Simulation summary

NH$_{3}$ adsorbed on Si(100)-(2×1) with one NH$_{2}$ and one H per dimer, all NH$_{2}$ on the same side of the row, associative (non-dissociative) adsorption at 0.85 nm⁻²; r2SCAN+rVV10; net Bader charge of the adsorbate: 0.01 e; E$_{vac}$(after adsorption) − E$_{vac}$(before adsorption): -0.13 eV
GeCl$_{2}$/Cu(111), clean surface, associative (non-dissociative) adsorption at 1.14 nm⁻²; r2SCAN+rVV10 (remark: at best metastable, as a reacted form is lower in r2SCAN+rVV10); net Bader charge of the adsorbate: -0.38 e; ΔΦ: -0.07 eV
Al(CH$_{3}$CH(CH$_{2}$)CH$_{3}$)(CH$_{2}$CHCH$_{2}$)/NiAl(110) (Al/Ni-terminated); rev-vdW-DF2; net Bader charge of the adsorbate: 0.31 e; adsorbate-induced work function change, one adsorbate per 0.94 nm²: -0.64 eV; highest harmonic vibrational frequency of the adsorbate: 3094 cm-1
GaCl$_{3}$ on an initially clean (100) surface of TiN, associative (non-dissociative) adsorption at 0.86 nm⁻²; r2SCAN+rVV10 (remark: partly dissociated, with a bond stretched by over 18%; at best metastable, as a reacted form is lower in r2SCAN+rVV10); net Bader charge of the adsorbate: -1.36 e; ΔΦ: 1.60 eV
benzene adsorbed on amorphous Si2N2O with 1.7 NH2, 3.4 OH and 3.4 NH per nm², associative (non-dissociative) adsorption at 0.85 nm⁻²; r2SCAN+rVV10 (remark: one small patch, and a learned potential made the glass; the surface is metastable, as it has a lower form); net Bader charge of the adsorbate: 0.02 e; E$_{vac}$(after adsorption) − E$_{vac}$(before adsorption): -0.05 eV
SiF$_{4}$ on rutile TiO$_{2}$(110) with a fluorinated surface of 5.2 terminal and 5.2 bridging F per nm², associative (non-dissociative) adsorption at 0.87 nm⁻²; r2SCAN+rVV10 (remark: the surface is metastable, as it has a lower form); net Bader charge of the adsorbate: 0.00 e; E$_{vac}$(after adsorption) − E$_{vac}$(before adsorption): 0.03 eV
AsH3 adsorbed on bare Rh(111), coverage 1.01 per nm², intact; r2SCAN+rVV10 (remark: at best metastable, as a reacted form is lower in r2SCAN+rVV10); net Bader charge of the adsorbate: 0.27 e; ΔΦ: -0.73 eV
aniline adsorbed on aminated monoclinic HfO2(001), with 3.8 bridging NH2 and 3.8 bridging OH per nm², associative (non-dissociative) adsorption at 0.95 nm⁻²; r2SCAN+rVV10 (remark: the surface is metastable, as it has a lower form); net Bader charge of the adsorbate: 0.04 e; E$_{vac}$(after adsorption) − E$_{vac}$(before adsorption): -0.33 eV